First-principles data

At the r²SCAN level, Cd2Pb2S3Se (C2) shows a cell volume per atom of 24.0 Å3/atom.
According to mBEEF, TaW3 (Immm) (-1% biaxial strain in the (001) plane) has a cell volume per atom of 15.6 Å3/atom.